Simulation summary

Ga2PAs (P3m1), +0.8% biaxial strain in the (0001) plane by DFT (PBEsol) -> total energy per atom referenced to zero strain 1.360 meV/atom, avg. in-plane stress (+ = tension) 1.418 GPa
As2 Ba1 Ni1 Pd1 (I-4m2), +1% biaxial strain in the (110) plane by MACE-MPA-0 (machine-learned potential) -> total energy per atom referenced to zero strain 0.929 meV/atom, avg. in-plane stress (+ = tension) 0.683 GPa
hexagonal nickel sulphide, +1.2% shear strain between [11-20] and [1-100] by CHGNet 0.3.0 (machine-learned potential) -> total energy per atom referenced to zero strain -0.275 meV/atom, shearing stress -0.331 GPa
Te5 Tl2 (I4/m), +1.6% biaxial strain in the (110) plane by PET-OMat-S+D3(BJ) (machine-learned potential) -> total energy per atom referenced to zero strain 2.442 meV/atom, avg. in-plane stress (+ = tension) 0.708 GPa
CrFe2 (Fmmm), -0.5% biaxial strain in the (001) plane by MEAM (force field) -> total energy per atom referenced to zero strain 0.666 meV/atom, avg. in-plane stress (+ = tension) -1.831 GPa
Ge1 N2 O1 Si1 (Cm), +3% uniaxial strain along [010] by MACE-MPA-0 (machine-learned potential) -> total energy per atom referenced to zero strain 8.077 meV/atom, uniaxial stress σ (positive in tension) 6.717 GPa
Hf6NiSb2 (P-62m), +0.5% biaxial strain in the (0001) plane by PET-OMat-S (machine-learned potential) -> total energy per atom referenced to zero strain 0.594 meV/atom, avg. in-plane stress (+ = tension) 0.891 GPa
ordered WSe1.75Te0.25 (P3m1), -4.5% biaxial strain in the (0001) plane, other dimensions held by GFN1-xTB (tight binding) -> total energy per atom referenced to zero strain 55.35 meV/atom, avg. in-plane stress (+ = tension) -11.69 GPa
spinel cadmium indium oxide (Fd-3m), +0.8% biaxial strain in the (001) plane by DFT (PBE) -> total energy per atom referenced to zero strain 0.682 meV/atom, avg. in-plane stress (+ = tension) 1.054 GPa
Ge1 Si1 W1 (Pm), +2% biaxial strain in the (001) plane, other dimensions held by PET-OMAD-S (machine-learned potential) -> total energy per atom referenced to zero strain 16.78 meV/atom, avg. in-plane stress (+ = tension) 9.114 GPa
CuPt-ordered Ga2AsSb (R3m), -3% uniaxial strain along [0001] by DFT (PBEsol) -> total energy per atom referenced to zero strain 8.074 meV/atom, uniaxial stress σ (positive in tension) -3.238 GPa
Al1 Ga6 In1 N8 (P-42m), +2.4% biaxial strain in the (001) plane by DFT (PBE) -> total energy per atom referenced to zero strain 8.932 meV/atom, avg. in-plane stress (+ = tension) 5.102 GPa